DFT results

CaAg2Zn2 (I4/mmm)
functional: HSE
elastic stiffness c33: 83.90 GPa
elastic stiffness c44: 21.86 GPa
Poisson's ratio (Voigt–Reuss–Hill average): 0.360
polycrystalline P-wave velocity: 3.534 km/s
transverse acoustic velocity vT in polycrystalline form: 1.654 km/s
elastic Debye temperature θD: 201.3 K

RbLiSe (P4/nmm, No. 129), on the lattice of KLiSe
functional: LDA
elastic stiffness c33: 69.63 GPa
elastic stiffness c44: 6.88 GPa
Poisson's ratio (Voigt–Reuss–Hill average): 0.337
polycrystalline P-wave velocity: 3.855 km/s
transverse acoustic velocity vT in polycrystalline form: 1.911 km/s
elastic Debye temperature θD: 226.1 K

Ti3Co2In3 (P-62m, No. 189)
functional: GGA-PBEsol
elastic stiffness c33: 208.4 GPa
elastic stiffness c44: 72.72 GPa
Poisson's ratio (Voigt–Reuss–Hill average): 0.281
polycrystalline P-wave velocity: 5.412 km/s
transverse acoustic velocity vT in polycrystalline form: 2.989 km/s
elastic Debye temperature θD: 392.9 K

BaMg2PtSi (I4mm, No. 107)
functional: GGA-PBEsol
elastic stiffness c33: 97.58 GPa
elastic stiffness c44: 25.06 GPa
isotropically averaged Drude plasma energy: 3.962 eV
in-plane Drude plasma frequency: 3.073 eV
unscreened plasma frequency along c: 5.311 eV
directionally averaged resistivity–mean free path product: 20.57 10⁻¹⁶ Ω m²

YPdZnGa2 (I-4m2)
functional: GGA-PBEsol
elastic stiffness c33: 152.4 GPa
elastic stiffness c44: 44.80 GPa
isotropically averaged Drude plasma energy: 5.572 eV
in-plane Drude plasma frequency: 5.372 eV
unscreened plasma frequency along c: 5.950 eV
directionally averaged resistivity–mean free path product: 10.94 10⁻¹⁶ Ω m²

Mo8Al3B (P422)
functional: HSE
elastic stiffness c33: 366.1 GPa
elastic stiffness c44: 129.8 GPa
Poisson's ratio (Voigt–Reuss–Hill average): 0.284
polycrystalline P-wave velocity: 6.788 km/s
transverse acoustic velocity vT in polycrystalline form: 3.727 km/s
elastic Debye temperature θD: 509.5 K

WMoPd4 (P4/mmm, No. 123)
functional: GGA-PBEsol
elastic stiffness c33: 354.7 GPa
elastic stiffness c44: 126.5 GPa
isotropically averaged Drude plasma energy: 6.814 eV
in-plane Drude plasma frequency: 7.386 eV
unscreened plasma frequency along c: 5.493 eV
directionally averaged resistivity–mean free path product: 6.511 10⁻¹⁶ Ω m²

CaRhNiGe2 (I-4m2, No. 119)
functional: GGA-PBEsol
elastic stiffness c33: 162.2 GPa
elastic stiffness c44: 58.10 GPa
Poisson's ratio (Voigt–Reuss–Hill average): 0.317
polycrystalline P-wave velocity: 4.888 km/s
transverse acoustic velocity vT in polycrystalline form: 2.530 km/s
elastic Debye temperature θD: 329.3 K